[r2SCAN meta-GGA] Ti in Fm-3m, (001) surface, 18.3 Å film: vacuum work function = 4.01 eV [experiment: Ti (P63/mmc): work function 4.3 eV (approximate value)]
[RPBE] orthorhombic TaW in Cmmm, (010) surface plane, 9.3 Å slab: vacuum work function = 4.64 eV